First-principles data

* normal Si-O bond in the near-interface region of SiO2 on the polar faces of 4H-SiC (interface model 3), 0.2 Å into the amorphous SiO2 from interface 1, the Si face, (0001), of 4H-SiC against SiO2, total charge 0, reaction: Si-O + NH3 → Si-NH2 + H-O: RPBE + transition-state theory with a kT/h prefactor (remark: one path at one site in one model; the bonds that change differ from those named; not checked against measurements) lg(kf/s⁻¹), ZPE-corrected, at 125 °C -10.2, lg(kf/s⁻¹), ZPE-corrected, at 400 °C -0.5, base-10 logarithm of the reverse rate constant (s⁻¹) including zero-point energy at 125 °C -1.2, base-10 logarithm of the reverse rate constant (s⁻¹) including zero-point energy at 400 °C 4.8
* non-crystalline In-Zn oxide of metal composition In:Zn = 1:5, O atom (bonded to 4 Zn; 2.97 Å from the defect) at an O vacancy holding one H (charge -1; as H on metal; the missing O was bonded to 1 In and 3 Zn; nearest metals Zn at 1.8 Å, Zn at 2.0 Å, Zn at 2.2 Å, In at 2.7 Å and Zn at 3.0 Å): r²SCAN (remark: such values missed their lab check; a learned potential made the glass; it may ionize in a larger cell; metals trap two of the electrons, and in HSE06 such forms are almost never as stable as charge +1; includes a lasting rearrangement of the glass) ¹⁷O QCC (C_Q) 3.34 MHz, EFG tensor asymmetry 0.48
* zirconium(III) nitride (Fm-3m), cleavage fracture on (110) planes, cleaved between atomic layers 1.62 Å apart, each surface terminated by both Zr and N: PBEsol on rescaled r²SCAN geometries (remark: not checked against measurements; may be of another magnetic state) relaxed work of separation W_sep in the 1×1 surface cell (both surfaces combined) 5.90 J/m2, sum of the unrelaxed surface energies of the two cleavage faces (γ1 + γ2) 6.33 J/m2, critical stress σc for rigid cleavage, estimated at the r²SCAN peak-stress opening 42.0 GPa
* fourth transition state in the aqueous cleavage of the B-O bond of B(OH)2-OSi(OH)3 (a cluster model of borosilicate glass) by water, 6 further explicit waters, in pure water, associative path; at this point: B-O breaks: ωB97M-V/SMD//B3LYP-D4 B–O(leaving group) Wiberg bond index 0.34, IAO partial charge of the central B 0.92 e, q_IAO(leaving O) -0.82 e
* one N2 molecule on free-standing monolayer h-BN with a triangular 16-atom hole (ten B and six N) whose 12 rim atoms are replaced by O, inequivalent top and bottom sides of the relaxed defect, top assigned to one of them by convention: r²SCAN+rVV10 (remark: r2SCAN+rVV10 missed its lab check on the few such cases measured) adsorption energy (in its physisorption well on the way in from above, negative if bound) -0.116 eV
* bare α-Al2O3(0001), reaction SiCl3* → SiCl2* + Cl* (further dissociation; following Si2Cl6 → SiCl3* + SiCl3*; the grafted Si is bonded to one O of the surface; SiCl3 = trichlorosilyl), 1.37 nm² cell: r²SCAN+rVV10 (remark: not checked against measurements) E_act, measured from the start of the reaction coordinate 0.10 eV, reverse barrier 0.01 eV
* beta-Si3N4 (P63/m), Mg on Si's site next to Si on N's site, on the N site with 3 Si neighbours at a mean 1.73 Å, net spin 0 μB at charge +1 and 1 μB at charge 0: r²SCAN (remark: such values missed their lab check) Franck–Condon energy EFC in final charge state +1, from the ground-state geometry of initial charge state 0 0.90 eV, Huang–Rhys factor S for relaxation in charge state +1 from the geometry of charge state 0 21, effective harmonic phonon energy of the q = +1 potential energy curve in the +1/0 configuration coordinate diagram 36 meV, Franck–Condon energy EFC in final charge state 0, from the ground-state geometry of initial charge state +1 0.94 eV, Huang–Rhys factor S for relaxation in charge state 0 from the geometry of charge state +1 21, effective harmonic phonon energy of the q = 0 potential energy curve in the +1/0 configuration coordinate diagram 38 meV
* diamond cubic elemental silicon, S at a substitutional site adjacent to Zn at a substitutional site, charge +1, spin 1/2, about Cs symmetry, nucleus: Si with 3 Si at 2.32 to 2.36 Å and 1 Zn at 2.41 Å, with the most spin, mean of 2 alike: DD-PBE0 on HSE06 geometries (remark: probably depends on the cell's size; the isotropic part lacks core polarization) ²⁹Si Fermi contact term -40.5 MHz, anisotropic ²⁹Si hyperfine constant b (A∥ = a + 2b) -16.6 MHz
* RuF5 on Zn/Ru(0001) at an Zn precoverage of 15.7 atoms/nm², slab cell with a surface area of 1.02 nm²: RPBE//rev-vdW-DF2 (remark: the same calculation in rev-vdW-DF2 missed its lab check on clean surfaces; an adsorbed state may be short-lived; it may split as it lands) energy of adsorption (negative = exothermic) -1.39 eV, shift in adsorption energy vs. the clean surface (positive if weaker) 1.43 eV
* amorphous In-Ga-Zn oxide (In:Ga:Zn = 4:2:3), O atom (bonded to 2 In and 2 Ga; 3.37 Å from the defect) at an O vacancy with one H 2.2 Å away (charge -1; as H on metal; the missing O was bonded to 2 In and 2 Ga; the metals nearest to the vacant site are In at 1.5 Å, Zn at 1.7 Å, In at 2.3 Å, Ga at 2.8 Å and Ga at 3.7 Å): HSE06 on r²SCAN geometries (remark: such values missed their lab check; a learned potential made the glass; metals trap two of the electrons, and in HSE06 such forms are almost never as stable as charge +1) ¹⁷O QCC (C_Q) 2.80 MHz
* clean rutile SnO2 (110) surface, ordered monolayer of the sulfonic acid C10H5F17O3S (R-SO3H → RSO3* + H*, R = 1H,1H,2H,2H-perfluorodecyl, H* on a surface anion), packing density 3.11 molecules/nm², 2 per supercell: optB88-vdW on rev-vdW-DF2 geometries (remark: this kind of calculation missed its lab check; sensitive to the slab's thickness; such changes were mostly too negative) Φ_coated − Φ_uncoated (step in E_vac at zero band bending) 0.09 eV
* GaN(10-10) with 2.0 × 10¹⁴ NH2 cm⁻² replaced by F, starting from one NH2 per top Ga and one H per top N, 0.99 nm² slab cell: r²SCAN+rVV10 nbb,broken per simulation cell 0
* Ir-for-Ta substitution in amorphous Ta50N32O18, averaged over the different sites: r²SCAN (remark: not checked against measurements; a learned potential made the glass; only 2 sites gave a value; sites were chosen for an easy hop of the host's atom) solute–vacancy binding energy for an adjacent Ta vacancy (positive = attraction) -0.26 eV
* bare monoclinic ZrO2(-111), C atom (in CH3S; bonded to 3 H and S) of reacted MeSH (split into CH3S (on Zr) and H (on O)), coverage 0.75 per nm²: HSE06 ΔSCF on r²SCAN+rVV10 geometries (remark: its lab check passed, but had no case like this; other products may be lower) BE(C 1s) relative to E_vac of the surface prior to adsorption (single-line experimental calibration) 290.08 eV
* bixbyite-phase Y2O3 (111) surface after fluorination (3.1 × 10¹⁴ bridging F atoms/cm²), Si atom (in C3H9Si; bonded to 3 C, and to O of the surface) of reacted SiMe3Cl (split into C3H9Si (on O) and Cl (on Y)), surface concentration Γ = 0.52 nm⁻²: r²SCAN ΔSCF on r²SCAN+rVV10 geometries (remark: its lab check passed, but had no case like this; other products may be lower) BE(Si 2p3/2) relative to E_vac of the surface prior to adsorption (single-line experimental calibration) 105.86 eV
* 3C-carborundum, Al-for-Si substitution adjacent to an Al-for-Si substitution, 3C polytype, charge -1, spin 1/2, about C2v symmetry, nucleus: Si with 4 C at 1.85 to 1.89 Å, 3.57 Å from the atom with the most spin, mean of 4 alike: DD-PBE0 on HSE06 geometries (remark: the isotropic part lacks core polarization) ²⁹Si Fermi contact term 7.34 MHz, anisotropic ²⁹Si hyperfine constant b (A∥ = a + 2b) -0.17 MHz